Calculated properties

HSE06-D3(BJ)//r2SCAN+rVV10 with a ωB97M-V cluster correction gives the etch step (*Si)(*SiH)2SiH + HBr(g) → (*Si)(*SiH)SiHBr + *SiH2 (HBr breaking the Si-Si chain bond) on (110) surface of silicon with every outermost atom terminated by a single hydrogen atom (simulation box with 1.25 nm² in-plane area) (remark: r2SCAN+rVV10 missed its lab check on barriers) an activation energy from the adsorbed state of 1.76 eV, a relative TS energy (separated reactants = 0) of 1.61 eV, an Ea,rev of 1.66 eV and an overall activation barrier ΔE‡ (largest uphill difference between any state and a subsequent one) of 1.76 eV.
HSE06-D3(BJ)//r2SCAN+rVV10 with a CCSD(T) cluster correction gives the etch step (*NH)2(*O)SiF + HCl(g) → (*NH)2SiClF + *OH (HCl breaking the Si-O back bond; NH in place of two of the site's O neighbours) on α-cristobalite SiO2(101) with 4.9 single silanols per nm² (1.63 nm² cell) (remark: r2SCAN+rVV10 missed its lab check on barriers) an activation energy from the adsorbed state of 2.18 eV, a relative TS energy (separated reactants = 0) of 1.70 eV and an Ea,rev of 1.17 eV.